{"compound": "a shorted capacitor of polar (Pca21) Hf0.5Zr0.5O2 (111) between Ir(111) electrodes", "system": "6 cation planes thick, ordered alloy, fcc Ir strained to fit the film, abrupt single-domain model, polarization counted from cubic fluorite, polarized from bottom to top, with one O vacancy just under cation plane 3 from the bottom (by its place in the cubic fluorite), on a site that is threefold in the bulk, one per 45 Å², neutral cell", "method": "r2SCAN+rVV10", "remark": "not checked against measurements", "shortest vacancy–Zr distance after geometry optimization [Å]": 2.46, "shortest vacancy–O distance after geometry optimization [Å]": 2.07, "shortest vacancy–Hf distance after geometry optimization [Å]": 2.23}